According to harmonic transition-state theory on RPBE//rev-vdW-DF2, the dissociation of adsorbed Ir(CH$_{2}$CHCH$_{2}$)(CO)$_{3}$ into adsorbed Ir(CH$_{2}$CCH$_{2}$)(CO)$_{3}$ and H on O-precovered Ir(211) (7.7 O atoms per nm²) (1.82 nm² cell) (remark: an adsorbed state may be short-lived; it may split as it lands; the barrier may be too high, as the path starts above the reactants' lowest state; may be too fast, as any rise to the separated fragments isn't counted; the reactant is unbound in this method, so this means little) has a log10(k$_{1}$/s⁻¹), forward step, T = 200 °C of 2.8, a log10(k$_{1}$/s⁻¹), forward step, T = 300 °C of 4.6 and a log10(k$_{1}$/s⁻¹), forward step, T = 400 °C of 5.8.